Computed values

1. BH₃ on Ru(0001) with 3.1 Me-amd nm⁻² preadsorbed, 1.59 nm² cell, Me-amd: N,N'-dimethylacetamidinate: rev-vdW-DF2 (remark: this method missed its lab check on clean surfaces; the clean surface's cell may differ in width) change in adsorption energy from the clean surface (positive if weaker) 0.35 eV
2. MeCp-precovered Ir(211) (1.6 ligands/nm²) with adsorbed NH₂NH, supercell area of 1.82 nm²: r2SCAN+rVV10//rev-vdW-DF2 (remark: the same calculation in rev-vdW-DF2 missed its lab check on clean surfaces; the clean surface's cell may differ in width) change in adsorption energy from the clean surface (positive if weaker) 0.30 eV
3. MoO₂Cl₂ on CH₃/Mo(110) at a precoverage of 3.6 CH₃/nm², supercell area of 1.12 nm²: r2SCAN+rVV10//rev-vdW-DF2 (remark: the same calculation in rev-vdW-DF2 missed its lab check on clean surfaces; it may split as it lands) change in adsorption energy from the clean surface (positive if weaker) 0.33 eV